1. monoclinic SbAs3Ta4O16 (P2, no. 3): GGA-PBE (remark: doubtful) harmonic average of the effective mass of holes over crystal directions 5.022 mₑ
2. brucite MgH2O2, sheet, number of layers: 2: rev-vdW-DF2 harmonic average of the effective mass of holes over crystal directions 1.036 mₑ
3. monoclinic ordered ZnSn0.5Ge0.5O3 (C2/m, no. 12): GGA-PBEsol (remark: doubtful) harmonic average of the effective mass of holes over crystal directions 1.436 mₑ
4. tetragonal ordered Hf0.5Zr0.5GeO4 (I-4, no. 82): GGA-PBE (remark: doubtful) harmonic average of the effective mass of holes over crystal directions 1.471 mₑ
5. monoclinic ordered W0.5Mo0.5S1.5Se0.5 (Cm, no. 8): GGA-PBE harmonic average of the effective mass of holes over crystal directions 0.760 mₑ
6. tetragonal ordered Ge2Sn0.5Si0.5N4 (I-4, no. 82): GGA-PBEsol (remark: doubtful) harmonic average of the effective mass of holes over crystal directions 1.443 mₑ
7. hexagonal BN (P-6m2, no. 187): GLLB-SC (remark: doubtful) harmonic average of the effective mass of holes over crystal directions 1.506 mₑ
8. NbPO5 (P4/nmm): PW91 (remark: doubtful) harmonic average of the effective mass of holes over crystal directions 2.012 mₑ
9. rhombohedral BePdF6 (R-3, no. 148): DFT-LDA harmonic average of the effective mass of holes over crystal directions 3.055 mₑ
10. Zn2InAl3O8 (Cm): GGA-PBE (remark: doubtful) harmonic average of the effective mass of holes over crystal directions 2.055 mₑ
11. orthorhombic GeSc2SeTeS2 (Imm2, no. 44): GGA-PBEsol (remark: doubtful: the gap is so narrow that the bands may be inverted) harmonic average of the effective mass of holes over crystal directions 0.503 mₑ
12. InGa2Se2S (Cm): r2SCAN+rVV10 harmonic average of the effective mass of holes over crystal directions 0.286 mₑ
13. rhombohedral ordered In0.5Ga0.5Se (R3m, no. 160), sheet, 1L nanosheet: optB88-vdW harmonic average of the effective mass of holes over crystal directions 3.041 mₑ
14. hexagonal ordered In0.5Ga0.5S (P6_3mc, no. 186), sheet, number of layers: 4: r2SCAN+D4 harmonic average of the effective mass of holes over crystal directions 4.760 mₑ
15. monoclinic ordered Sn0.5Ge0.5S2 (P2/m, no. 10): PBE+D3(BJ) (remark: doubtful) harmonic average of the effective mass of holes over crystal directions 0.786 mₑ
16. orthorhombic ordered SnS0.5Se0.5 (Pmc2_1, no. 26), sheet, 1L nanosheet: DFT-LDA harmonic average of the effective mass of holes over crystal directions 0.145 mₑ